Calculated properties

With DFT (PBEsol), we obtain for HfAuGa (F4̄3m) an average volume per atom of 19.8 Å^3/atom.